According to DFT (PBEsol), Pb2HfTiO6 (space group P4mm) (-1% biaxial strain in the (001) plane) (remark: doubtful) has a CBM effective mass of 0.47 mₑ.